Simulation summary

Crystal	Space group	Functional	Formation enthalpy [eV per atom]
monoclinic AmSe2Cl2	C2/m, no. 12	r2SCAN+rVV10	-1.50